DFT results

KB₂AsO₆ in R3̄, #148; r²SCAN; formation energy from the elements: -2.1 eV/atom
Na2LiSbS4 in I-4; LDA; formation energy from the elements: -0.9 eV/atom
BaPbAsCl in Pmm2; LDA (remark: doubtful: it includes the strain energy of another functional's geometry); formation energy from the elements: -1.1 eV/atom
CoCuAs in P4/nmm, #129; HSE (remark: doubtful: it includes the strain energy of another functional's geometry); formation energy from the elements: -0.1 eV/atom
ZrNb₄Co in P4/mmm, #123; SevenNet-l3i5 (machine-learned potential); formation energy from the elements: 0.0 eV/atom
CsTlPdSe₂ in Imm2, #44; SCAN (remark: doubtful: it includes the strain energy of another functional's geometry); formation energy from the elements: -0.7 eV/atom
InGa3SbAs3 in P1; PET-OMat-S (machine-learned potential); formation energy from the elements: -0.2 eV/atom
KIn₃As₂Se₂ in P4̄m2, #115; PET-MAD-S 1.6 (machine-learned potential); formation energy from the elements: -0.7 eV/atom